Simulation summary

compound & space group & method & volume per atom [Å^3/atom] \\
\hline
Be$_{27}$S$_{26}$ & F-43m, no. 216 & r2SCAN & 14 \\